{"formula": "the aqueous equilibrium [La(H2O)9]³⁺ + C3H2O4²⁻ ⇌ [La(C3H2O4)(H2O)8]⁺ + H2O", "case": "ligand, in any protonation state: malonate", "xc": "PBE0-D3(BJ)/SMD//B3LYP-D4 with 12 explicit outer waters", "remark": "the same calculation in ωB97M-V/SMD missed its lab check; the method's mean absolute error on like measurements is 2.2 log units", "log10 of the complex formation constant at 25 °C": 7.3}
{"formula": "ScAl3", "sg": "Pm-3m", "case": "Pd-on-Al substitution", "xc": "RPBE", "remark": "not checked against measurements", "ΔE_f relative to the most stable Pd site (Al-rich limit set by E_f = 0 for a native defect) [eV]": 0.01, "ΔE_f relative to the most stable Pd site (Sc-rich limit set by E_f = 0 for a native defect) [eV]": 0.00, "defect formation energy relative to the lowest-energy Pd site, with chemical potentials halfway between their extremes [eV]": 0.00}